DFT results

Calculations on the interface between copper(111) and aluminum nitride (10−10) with r2SCAN+rVV10 yield a spacing of 2.09 Å.
Calculations on Ga(010) on ThO2(110) (fluorite structure) with r2SCAN+rVV10 yield a spacing of 2.67 Å.
Calculations on Rh(001) on Si-ended W5Si3(110) (W5Si3 structure) with r2SCAN+rVV10 yield a spacing of 1.15 Å.
Calculations on the interface between nickel(111) and strontium molybdate (112) with r2SCAN+rVV10 yield a spacing of 1.33 Å.
Calculations on the interface between magnesium(0001) and magnesium oxide (001) with r2SCAN+rVV10 yield a spacing of 2.91 Å.
Calculations on the interface between titanium(0001) and lanthanum oxychloride (001) with r2SCAN+rVV10 yield a spacing of 2.01 Å.
With r2SCAN+rVV10, we obtain for the interface between iron(110) and calcium carbonate (10−14) a spacing of 2.21 Å.
Calculations on the interface between osmium(0001) and Sr-terminated strontium hafnate (010) with r2SCAN+rVV10 yield a spacing of 2.39 Å.
With r2SCAN+rVV10, we obtain for Cu(111) on Mg2SiO4(100) (olivine structure) a spacing of 2.19 Å.
Calculations on the interface between Cu3Au(111) and lanthanum aluminate (11−20) with r2SCAN+rVV10 yield a spacing of 1.99 Å.
Calculations on the interface between iridium(111) and calcium stannate (001) with r2SCAN+rVV10 yield a spacing of 1.90 Å.
With r2SCAN+rVV10, we obtain for the interface between silver(001) and sodium fluoride (110) a spacing of 2.59 Å.
With r2SCAN+rVV10, we obtain for the interface between Cu3Au(111) and calcium fluoride (111) a spacing of 2.56 Å.
With r2SCAN+rVV10, we obtain for the interface between iridium(001) and yttrium disilicate (110) a spacing of 2.06 Å.
With r2SCAN+rVV10, we obtain for the interface between nickel monoaluminide (110) and baddeleyite-structured zirconia(111) a spacing of 1.67 Å.
With r2SCAN+rVV10, we obtain for the interface between iridium(111) and polar orthorhombic hafnia-structured zirconia(100) a spacing of 1.93 Å.